| Formula | System | Method | Remark | Result |
|---|---|---|---|---|
| amorphous HfO2 with 6.7 OH/nm² | reaction O-H* + MoO2Cl2 → O-MoO2Cl* + HCl at a full inhibitor layer of (dimethylamino)trimethylsilane (bound by SiMe3(NMe2) + H* → SiC3H9* + C2H7N; 2.5 per nm²), surface cell area 1.19 nm² | optB88-vdW//r2SCAN+rVV10 | not checked against measurements; one patch of a glass that a learned potential made | ΔEr for non-interacting reactants going to non-interacting products -0.36 eV |
| gas-phase dissociative electron attachment e⁻ + Si(CH2tBu)F3 → SiF3⁻ + CH2tBu | - | PBE0-D3(BJ)//ωB97X-D3(BJ) | not checked against measurements | thermochemical reaction threshold ΔE(0 K) 1.78 eV |